Task: estimate the r2SCAN meta-GGA result for TlAlTe2 in I4/mcm (temperature: 300, doping: 20).
Answer: complexity factor N_v*K* at an electron doping level of 10²⁰ cm⁻³ and T = 300 K 1.3, n-type power factor anisotropy at 300 K (best-axis peak over worst-axis value at the same doping) 2.2, complexity factor N_v*K* at a hole doping level of 10²⁰ cm⁻³ and T = 300 K 2.2 and ratio of the maximum p-type power factor along the best axis to the worst-axis power factor at the same carrier concentration and 300 K 1.4

Task: estimate the r2SCAN meta-GGA result for RbInTe2 in I4/mcm (temperature: 300, doping: 20).
Answer: complexity factor N_v*K* at an electron doping level of 10²⁰ cm⁻³ and T = 300 K 1.6, n-type power factor anisotropy at 300 K (best-axis peak over worst-axis value at the same doping) 1.5, complexity factor N_v*K* at a hole doping level of 10²⁰ cm⁻³ and T = 300 K 1.1 and ratio of the maximum p-type power factor along the best axis to the worst-axis power factor at the same carrier concentration and 300 K 1.5